Crystal  Space group  Functional  Result
tetragonal Mg5RhAg  P4/mmm  PBEsol  compression modulus 60 GPa
rhombohedral LaSiO  R-3m  PBEsol  electron effective mass 0.32 m0